Simulation summary

compound & theory & remark & result \\
\hline
Si diffusion along the Σ7 (321)[-111] symmetric tilt grain boundary in fcc Ir & GGA-PBEsol & the same calculation in r2SCAN missed its lab check & energy of Si in the substitutional position above its ground-state configuration there 0.00 eV; relative energy of the substitutional Si–vacancy pair on Ir sites, referenced to the most stable Si state there 1.27 eV; relative energy of the Si interstitial or interstitialcy, referenced to the most stable Si state there 0.33 eV \\
Si diffusion along the Σ17 (530)[001] symmetric tilt grain boundary in bcc Mo & GGA-PBEsol & the same calculation in r2SCAN missed its lab check & energy of Si in the substitutional position above its ground-state configuration there 0.00 eV; relative energy of the substitutional Si–vacancy pair on Mo sites, referenced to the most stable Si state there 1.10 eV; relative energy of the Si interstitial or interstitialcy, referenced to the most stable Si state there 0.29 eV \\
intergranular diffusion of Si along the Σ5 (001) twist grain boundary of fcc Rh & GGA-PBEsol & the same calculation in r2SCAN missed its lab check & energy of Si in the substitutional position above its ground-state configuration there 0.00 eV; relative energy of the substitutional Si–vacancy pair on Rh sites, referenced to the most stable Si state there 1.23 eV; relative energy of the Si interstitial or interstitialcy, referenced to the most stable Si state there 0.62 eV \\